tetragonal GePd2 (I4/mmm, No. 139), bismuth on the germanium site, 1 out of 8; vdW-DF2; density of states within about 0.4 eV of the Fermi level: 0.398 states/eV per atom
monoclinic GeNbSi3Ti3 (Pm, No. 6); SG4; density of states within about 0.4 eV of the Fermi level: 0.595 states/eV per atom